Computed values

Compound & Symmetry & System & Theory & Remark & Result & experiment \\
\hline
zinc monosulfide & P3m1, No. 156 & Bi_S (site 7 of 8), substituted fraction x = 1/24 & PBEsol+D3(BJ) & doubtful: the moment doesn't fit the electron count, so bands are partly filled on this k-mesh & theoretical widest gap near the Fermi level 1.095 eV; theoretical gap between filled and empty levels 0.000 eV & undoped ZnS (cubic, F-43m): band gap 3.8 eV (single crystal) \\
O6 Pt2 Rh1 Zn1 & Cmmm, No. 65 & Pd_Pt, substituted fraction x = 1/6 & GGA-PBEsol & doubtful: the k-mesh, or the interpolation on it, may be too coarse & net spin moment of the cell 1.374 μB; largest spin moment on one atom 0.299 μB & - \\
Al5 Ga1 P6 & P31m, No. 157 & In_Al (site 1 of 2), substituted fraction x = 1/15 & HSE & - & theoretical widest gap near the Fermi level 2.444 eV; theoretical gap between filled and empty levels 2.444 eV & - \\
Bi2 Hg1 Sn1 & Fm-3m, No. 225 & (110) surface, 13.5 Å thick & HSE & doubtful: it includes the strain energy of another functional's geometry & surface energy 0.15 J/m² & - \\
Nb3S4 & P63/m & Sb substituting for Nb, 1 in 12 & r²SCAN+SOC & doubtful: it includes the strain energy of another functional's geometry & substitution energy 4.32 eV & - \\
Pt7Ag4 & C2/m & - & r²SCAN-L & - & density of states within about 0.4 eV of the Fermi level 0.749 states/eV per atom & - \\
Ge2 N8 Si3 Zr1 & Cc, No. 9 & - & DD-r²SCANH & - & theoretical widest gap near the Fermi level 5.212 eV; theoretical gap between filled and empty levels 5.212 eV & - \\
ordered Cd0.5Zn0.5S & I-42d, No. 122 & - & rMS-RPBEl & - & theoretical smallest direct gap 1.876 eV & - \\
kesterite-type Ag2ZnGeSe4 & - & - & HSE & - & lattice constant a 6.025 Å; lattice constant c 11.09 Å & - \\
Bi1 C2 Ga1 Sc4 & P-6m2, No. 187 & - & PET-OMat-S (machine-learned potential) & - & formation energy -0.62 eV per atom & - \\
ScZr4Zn5 & P4/mmm & - & r²SCAN & - & density of states within about 0.4 eV of the Fermi level 0.595 states/eV per atom & - \\
Ir1 O4 Y1 & P21/c, No. 14 & - & HSE & - & theoretical band gap 0.00 eV & - \\